crystal	case	theory	transition-state interatomic distance of the Se–Ge bond made in the reaction [Å]	transition-state interatomic distance of the H–Ge bond made in the reaction [Å]	TS bond length of the Se–H bond that is cleaved [Å]	lower bound on the imaginary frequency of the transition state [cm-1]
clean Ge(001)-2×1	reaction H2Se(g) → SeH* + H* (dissociative adsorption) at neighbouring atoms of two dimers in one row (bare Ge and bare Ge), 2.56 nm² cell	r2SCAN+rVV10	2.56	1.98	1.70	228